[HSE06 ΔSCF on r²SCAN+rVV10 geometries] non-crystalline InGaZnO4 carrying 6.9 OH per nm² of surface, surface O atom (bonded to Zn and Ga, and to Ta of the adsorbate; 0.6 Å below the adsorbate-free surface's top heavy atom) beside the adsorbed product of the step O-H* + Ta(NtBu)(NEt2)3 → O-Ta(NtBu)(NEt2)2* + HNEt2, coverage 0.86 per nm² (remark: its lab check passed, but had no case like this; one small patch, and a learned potential made the glass; the surface is metastable, as it has a lower form; the product may have lower forms): BE(O 1s) relative to E_vac of the surface prior to adsorption (single-line experimental calibration) = 534.53 eV, ΔBE(O 1s) vs. the substrate peak = -0.01 eV